First-principles data

r2SCAN meta-GGA predicts that a defect pair of a missing Si atom and the H interstitial in zincblende Si0.5Ge0.5 (chemically ordered alloy, defect charge -3) (remark: such values missed their lab check; one k-point can split like atoms by about 0.3 eV) has a Ge 2p E_B(defective) − E_B(pristine) in the initial-state picture for an atom 2.0 Å from the defect centre of -1.04 eV, a Ge 2p E_B(defective) − E_B(pristine) in the initial-state picture for an atom 2.2 Å from the defect centre of -1.38 eV and an initial-state Ge 2p core-level binding-energy shift relative to the perfect crystal, averaged over 2 atoms 2.3 Å from the defect center of -1.48 eV.
LAK on r²SCAN geometries predicts that an In atom (bonded to 5 O at 2.07 to 2.45 Å) in amorphous InGaZnO4 of low density (4.75 g/cm³) (defect-free, quenched sample 6) (remark: such values missed their lab check, which had only other elements; a learned potential made the glass) has a nuclear quadrupole interaction constant C_Q(¹¹⁵In) of 330 MHz.
DFT-LDA predicts that P42/nmc ZrO2 containing 6.25 cation% La, 6.25 cation% Al and compensating vacancies on 3.12% of O sites (0 GPa, Zr28La2Al2O62 quasirandom supercell, single configuration) (remark: not checked against measurements; the tetragonal cell is distorted, and is tetragonal only on average) has a shortest cell edge in the pseudocubic setting of 5.065 Å, an intermediate pseudo-cubic cell parameter of 5.070 Å and a largest pseudocubic lattice parameter of 5.115 Å.
ωB97X-D3(BJ) gives gaseous HfCpCl3⁺ (doublet, cation of: trichloro(cyclopentadienyl)hafnium) a net atomic charge of hafnium in the Hirshfeld scheme of 0.63 e, a Hirshfeld partial charge on the cyclopentadienyl (Cp) ligand of 0.67 e, an algebraically smallest Hirshfeld charge of an individual chlorine atom of -0.11 e, a Hirshfeld charge of the most positive chlorine atom of -0.08 e, a Hirshfeld spin population ρ_spin(Hf) of 0.06 and a Hirshfeld spin population ρ_s(Cp) of 0.83.
r²SCAN on HSE06 geometries gives a defect pair of an As dopant on a Si site and the H interstitial in α-quartz SiO2 (P3221) (charge +1, spin 1/2, about C1 symmetry, nucleus: O with 1 Si at 1.65 Å and 1 As at 1.72 Å, 1.72 Å from the atom with the most spin) (remark: this charge is never the stable one) a quadrupolar coupling constant χ of oxygen-17 of -8.09 MHz and a Voronoi spin population of the atom of 0.040 electrons.
TASK on r²SCAN geometries predicts that the intrinsic stacking fault (ISF) on (111) in GaSb (F-43m) (image separation of 50 Å) (remark: not checked against measurements; a shift away from the gap comes only from the repetition) has a theoretical band gap reduction of 0.010 eV, a VBM shift relative to the perfect crystal of 0.021 eV and a conduction-band-edge shift with respect to the defect-free crystal, ΔE_CBM of 0.010 eV.
transition-state theory on r²SCAN+rVV10 predicts that the reaction Ru(EtCp)(NC4H4) → C11H12NRu* + H* (by C-H scission; Ru(EtCp)(NC4H4) = (ethylcyclopentadienyl)(pyrrolyl)ruthenium) on clean (110) facet of Mo (cell footprint 1.12 nm², gas pressure set to 10 Pa) (remark: this method missed its lab check on sticking probabilities; the adsorbed molecule has a nearly broken bond; with estimated vibrations) has an Arrhenius activation energy for reaction from the adsorbed state (250 °C) of 0.42 eV, a log₁₀ of the Arrhenius prefactor for the surface reaction starting from the adsorbed state, in s⁻¹, at 250 °C of 12.5 and a log k (base 10, k in s⁻¹) for the surface reaction from the adsorbed state at 250 °C of 8.4.
HSE06 hybrid DFT predicts that wurtzite Al0.83Sc0.17N alloyed with In at 4.17% of the cation sites (zero stress, single Al38Sc8In2N48 SQS, monodomain state) (remark: not checked against measurements) has a stress-form piezoelectric constant (e33) of 1.87 C m⁻², a stress-form piezoelectric constant (e31) of -0.67 C m⁻², a stress-form piezoelectric constant (e15) of -0.31 C m⁻² and a substrate-clamped piezoelectric coefficient (e31,f) of -1.47 C m⁻².
r²SCAN-D4/SMD//B3LYP-D4 gives Ge–Si bond oxidation in Ge(OH)3-SiH3 (SiGe cluster model) by aqueous H2O2 (1 M etchant, +3 explicit H2O, multi-step oxidation) (remark: this method missed its lab check) a ΔG of the reactant complex vs. separated reactants (25 °C) of 13.9 kJ/mol, a free energy of activation from the separated reactants to the first transition state at 25 °C (Si–O bond formation with 2 hydrogen transfers) of 54.2 kJ/mol, a ΔG(IM1) vs. separated reactants (bond intact, 25 °C) of 55.5 kJ/mol, a Gibbs free energy of TS2 (Ge–Si bond cleavage with H transfer) relative to the separated reactants at 25 °C of 59.6 kJ/mol, a free energy of INT2 (bond broken, no replacement group bound) with respect to the isolated reactants at 25 °C of -8.6 kJ/mol and a free energy of the third transition state (Si–O bond forming, hydrogen transfer) with respect to the isolated reactants at 25 °C of 36.5 kJ/mol.
GGA-PBEsol predicts that Pd3TlH (Pm-3m) (r2SCAN-relaxed structure) has an areal ballistic conductance for transport normal to the (001) plane of 0.156 ×10¹⁵ S/m², an areal ballistic conductance for transport normal to the (110) plane of 0.158 ×10¹⁵ S/m² and an areal ballistic conductance for transport normal to the (111) plane of 0.159 ×10¹⁵ S/m².
ωB97X-D3(BJ) predicts that gaseous Ir(EtCp)(C2H4) (name: (ethylcyclopentadienyl)(ethylene)iridium) has a shortest distance from the central iridium atom to a ligand carbon atom of 2.063 Å, a maximum Ir–C distance (central atom to ligand) of 2.255 Å and a C2H4-Ir-EtCp angle of 156 degrees.
r2SCAN meta-GGA gives a Zn atom (bonded to 4 O at 1.94 to 2.00 Å) in a-InGaZnO (In:Ga:Zn = 1:1:4) (quenched structure 1, no defects) (remark: such values missed their lab check; a learned potential made the glass) a ⁶⁷Zn quadrupolar coupling constant C_Q of 10.4 MHz and a quadrupole asymmetry parameter η of 0.63.
ωB97M-V/C-PCM//B3LYP-D4 predicts that the solution-phase reaction Sn(OH)3(OSn(OH)3) + H2SO4 = Sn(OH)3(OS(O)2(OH)) + Sn(OH)4 (as written, in water) (non-ionized species at 1 mol·L⁻¹ in pure water, solvent not modeled explicitly) (remark: checked against only a few measurements) has a ΔG at 25 °C of -10.1 kJ/mol.
ωB97X-D3(BJ) gives gaseous Co(CH2CHCH2)(SiH2Cl)Cl(CO)2 (remark: a species has a lower, rearranged form) a permanent electric dipole moment (μ) of 4.64 D.
transition-state theory on ωB97M(2)//PBE0-D3(BJ) predicts that the gas-phase reaction SiMe3(NiPr2) → SiHMe3 + iPrN=CMe2 (remark: not checked against measurements) has a base-10 logarithm of the high-pressure limiting rate constant (in s⁻¹) at 200 °C of -23.3, a base-10 logarithm of the high-pressure limiting rate constant (in s⁻¹) at 300 °C of -17.0 and a base-10 logarithm of the high-pressure limiting rate constant (in s⁻¹) at 400 °C of -12.5.
r2SCAN meta-GGA gives a free-standing 1.32 nm thick (111) film of Rh (Fm-3m) (6 atomic layers) (remark: magnetic here, unlike the bulk, perhaps spuriously; functionals differ widely on its moments) a maximum atomic magnetic moment of 0.36 μB, a minimum local magnetic moment (negative if antiparallel to the largest) of -0.12 μB and a sum of local magnetic moments per 6-atom cell of 0.76 μB.